Within DFT-PBEsol, the neutral antimony vacancy (V_Sb) in Hf3Zr3NiSb2 (P31m, #157) (27-atom simulation cell, with respect to the elemental phases) is found to have a formation enthalpy of 4.48 eV. Within DFT-HSE06, the neutral oxygen vacancy (V_O) (site 6 of 6) in Mg2CuTeO6 (P1, #1) (30-atom simulation cell, with respect to the elemental phases) (remark: doubtful: it includes the strain energy of another functional's geometry) is found to have a formation enthalpy of 3.36 eV. Within DFT (LDA), a neutral nitrogen interstitial (N_i) in Cu5Ge (R32, #155) (24-site supercell, μ_Cu at the Cu-rich limit) (remark: doubtful: it includes the strain energy of another functional's geometry) is found to have a formation enthalpy of 1.16 eV. Within MS-B86bl, the neutral zinc vacancy (V_Zn) in Mg2YPd4Zn (R-3m, #166) (32-atom simulation cell, with respect to the elemental phases) (remark: doubtful: it includes the strain energy of another functional's geometry) is found to have a formation enthalpy of 2.05 eV. The neutral oxygen vacancy (V_O) (site 5 of 5) in Sc2HfSiO7 (Cm, #8) (44-atom simulation cell, with respect to the elemental phases) was studied in r2SCAN+D3(BJ)-ATM, where its formation enthalpy equals 6.82 eV. Within DFT-PBEsol, a neutral arsenic-on-phosphorus antisite (As_P) in ordered Ga0.4Al0.6P0.2As0.8 (R3m, #160) (70-atom simulation cell, with respect to the elemental phases) is found to have a formation enthalpy of 0.13 eV. Within DFT-r2SCAN, the neutral oxygen vacancy (V_O) (site 2 of 4) in MgHfTi2O7 (C2, #5) (33-atom simulation cell, with respect to the elemental phases) is found to have a formation enthalpy of 6.44 eV. A neutral bismuth-on-tellurium antisite (Bi_Te) (site 3 of 8) in Bi2Sb4SeTe8 (P3m1, #156) (45-atom simulation cell, with respect to the elemental phases) was studied in HSE06+D3(BJ) (remark: doubtful: it includes the strain energy of another functional's geometry), where its formation enthalpy equals 1.38 eV. Within optB86b-vdW, a neutral Cr vacancy in ScTaCr4 (F-43m) (24-atom cell, from the pure elements) (remark: doubtful: it includes the strain energy of another functional's geometry) is found to have a formation enthalpy of 3.52 eV. The neutral copper vacancy (V_Cu) in Cu2SiTe4 (I-42m, #121) (35-atom simulation cell, with respect to the elemental phases) was studied in DFT-HSE06 (remark: doubtful: it includes the strain energy of another functional's geometry), where its formation enthalpy equals 1.26 eV. Within DFT-r2SCAN, the neutral phosphorus vacancy (V_P) (next to 1 Al, 2 Ga and 1 In) in ordered In0.5Ga0.25Al0.25P (Pc, #7) (32-atom simulation cell, with respect to the elemental phases) is found to have a formation enthalpy of 3.49 eV. A neutral native carbon interstitial (C_i) in ordered Si1.5Ge0.5C (P-4m2, #115) (48-atom simulation cell, with respect to the elemental phases) was studied in r2SCAN+D3(BJ)+SOC (remark: doubtful: it includes the strain energy of another functional's geometry), where its formation enthalpy equals 2.56 eV. A neutral Mo-on-Cu antisite in MoCuAl2 (P4/mmm) (32-atom cell, from the pure elements) was studied in PET-OMat-S (machine-learned potential), where its formation enthalpy equals 1.24 eV. Within DFT-r2SCAN, a neutral Ag vacancy in Sc2Zr2Ag (I4/mmm) (25-atom cell, from the pure elements) is found to have a formation enthalpy of 1.31 eV. Within r2SCAN+rVV10, the neutral copper vacancy (V_Cu) (site 2 of 3) in Cu3Si (tricopper silicide) (C2/m, #12) (32-site supercell, μ_Cu at the Cu-rich limit) (remark: doubtful: it includes the strain energy of another functional's geometry) is found to have a formation enthalpy of 0.83 eV. The neutral oxygen vacancy (V_O) (site 2 of 6) in Cd3B2O6 (P-1, #2) (44-atom simulation cell, with respect to the elemental phases) was studied in DFT-HSE06 (remark: doubtful: it includes the strain energy of another functional's geometry), where its formation enthalpy equals 4.88 eV. The neutral boron vacancy (V_B) (site 4 of 6) in Na3B20 (Cmmm, #65) (46-site supercell, μ_B at the B-rich limit) was studied in DFT (LDA) (remark: doubtful: it includes the strain energy of another functional's geometry), where its formation enthalpy equals 3.48 eV. A neutral Sr vacancy in SrAgCuGe2 (I-4m2) (25-atom cell, from the pure elements) was studied in PET-OMat-S (machine-learned potential), where its formation enthalpy equals 3.27 eV. Within DFT-HSE06, a neutral arsenic-on-phosphorus antisite (As_P) (site 4 of 5) in In3Al3P5As (Pmm2, #25) (24-atom simulation cell, with respect to the elemental phases) (remark: doubtful: it includes the strain energy of another functional's geometry) is found to have a formation enthalpy of 0.08 eV. A neutral Sc-on-Rh antisite in YScRhNi (F-43m) (32-atom cell, from the pure elements) was studied in DFT-PBEsol, where its formation enthalpy equals 2.66 eV. Within DFT-PBEsol, a neutral Bi vacancy in CsBiO2 (C2/c) (32-atom cell, from the pure elements) is found to have a formation enthalpy of 4.10 eV. A neutral germanium-on-phosphorus antisite (Ge_P) in a sheet of GeP (germanium phosphide) (48-site supercell, μ_P at the P-rich limit) was studied in MACE-MPA-0 (machine-learned potential), where its formation enthalpy equals 0.62 eV. Within MACE-MPA-0 (machine-learned potential), the neutral nickel vacancy (V_Ni) (next to 5 Ni and 7 Pt) in Pt7Ni5 (P2/m, #10) (24-site supercell, μ_Pt at the Pt-rich limit) is found to have a formation enthalpy of 1.19 eV. The neutral barium vacancy (V_Ba) in Ba2CuO2F2 (I4/mmm, #139) (35-atom simulation cell, with respect to the elemental phases) was studied in DFT-PBEsol, where its formation enthalpy equals 6.27 eV. A neutral titanium-on-copper antisite (Ti_Cu) in Ti6CuZn (P4/mmm, #123) (32-atom simulation cell, with respect to the elemental phases) was studied in AM05 (remark: doubtful: it includes the strain energy of another functional's geometry), where its formation enthalpy equals 0.20 eV. A neutral native zinc interstitial (Zn_i) in Ba2AgZn3 (Fmmm, #69) (24-atom simulation cell, with respect to the elemental phases) was studied in DFT-r2SCAN (remark: doubtful: it includes the strain energy of another functional's geometry), where its formation enthalpy equals 1.05 eV. Within DFT-HSE06, a neutral Se vacancy (next to 1 Ta and 2 Zr) in a sheet of HfZrTa2Se8 (36-atom cell, from the pure elements) (remark: doubtful: it includes the strain energy of another functional's geometry) is found to have a formation enthalpy of 2.13 eV. Within PET-OMat-S (machine-learned potential), the neutral hafnium vacancy (V_Hf) (site 1 of 6) in Hf6TiC5N2 (Cm, #8) (42-atom simulation cell, with respect to the elemental phases) is found to have a formation enthalpy of 7.48 eV. Within DFT-HSE06, the neutral silver vacancy (V_Ag) (site 6 of 6) in Ag11CuSn3Sb (Pmm2, #25) (32-atom simulation cell, with respect to the elemental phases) (remark: doubtful: it includes the strain energy of another functional's geometry) is found to have a formation enthalpy of 0.54 eV. A neutral native nitrogen interstitial (N_i) in Ta3VN4 (P-6m2, #187) (32-atom simulation cell, with respect to the elemental phases) was studied in DFT-PBEsol, where its formation enthalpy equals 4.13 eV. The neutral palladium vacancy (V_Pd) in CoPdO3 (R-3, #148) (40-atom simulation cell, with respect to the elemental phases) was studied in DFT-HSE06 (remark: doubtful: it includes the strain energy of another functional's geometry), where its formation enthalpy equals -1.20 eV. The neutral ruthenium vacancy (V_Ru) in RuCo2Cu (P4/mmm, #123) (32-atom simulation cell, with respect to the elemental phases) was studied in r2SCAN+rVV10, where its formation enthalpy equals 2.07 eV.